- Bi$_{2}$MoO$_{6}$ (Pbca): DFT-r2SCAN distance between the nearest molybdenum and oxygen atoms 1.88 Å, distance between the nearest bismuth and oxygen atoms 2.21 Å